Simulation summary

| crystal | symmetry | case | method | remark | result |
|---|---|---|---|---|---|
| monoclinic ZrO2 | P21/c | Cl on O's site next to Sr on Zr's site, charge +3, on the O site with 3 Zr at 2.05 to 2.16 Å, atom: Cl with 4 O at 1.71 to 2.11 Å, 3 Zr at 2.55 to 3.11 Å and 1 Sr at 3.09 Å, part of the defect | PBEsol ΔSCF on r²SCAN geometries | such values missed their lab check, which had only other elements | Cl 2p core-level binding energy shift relative to substitutional Cl on the O site in charge state +1 4.03 eV |
| 4H-SiC | P63mc | Cl on C's site next to P on Si's site, 4H polytype, charge +2, on the C site with 4 Si at 1.89 Å and the Si site with 4 C at 1.89 to 1.90 Å, atom: Cl with 3 Si at 2.24 to 2.28 Å and 1 P at 2.74 Å, part of the defect | r²SCAN ΔSCF | such values missed their lab check, which had only other elements | Cl 2p core-level binding energy shift relative to substitutional Cl on the C site in charge state +3 -0.91 eV; initial-state contribution to the Cl 2p core-level shift relative to substitutional Cl on the C site in charge state +3 -0.99 eV; Cl 2p XPS shift due to final-state effects (referenced to chlorine substituting for carbon in the +3 charge state) 0.08 eV |
| sphalerite (zinc monosulfide) | - | pair made of chlorine substituting for sulfur and the sulfur vacancy (ClS–VS), charge +1, atom: Cl with 4 Zn at 2.50 to 2.85 Å, part of the defect | r²SCAN ΔSCF | such values missed their lab check, which had only other elements | Cl 2p core-level binding energy shift relative to substitutional Cl on the S site in charge state +1 -0.26 eV; initial-state contribution to the Cl 2p core-level shift relative to substitutional Cl on the S site in charge state +1 -0.25 eV; Cl 2p XPS shift due to final-state effects (referenced to chlorine substituting for sulfur in the +1 charge state) -0.01 eV |
| 2H-tungsten(IV) sulfide | - | pair made of chlorine substituting for sulfur and tantalum substituting for tungsten (ClS–TaW), 2H polytype, at the measured lattice, charge 0, atom: Cl with 2 W at 2.47 Å, 1 Ta at 2.50 Å and 4 S at 3.14 to 3.17 Å, part of the defect | r²SCAN ΔSCF | such values missed their lab check, which had only other elements | Cl 2p core-level binding energy shift relative to substitutional Cl on the S site in charge state +1 -0.58 eV; initial-state contribution to the Cl 2p core-level shift relative to substitutional Cl on the S site in charge state +1 -0.65 eV; Cl 2p XPS shift due to final-state effects (referenced to chlorine substituting for sulfur in the +1 charge state) 0.07 eV |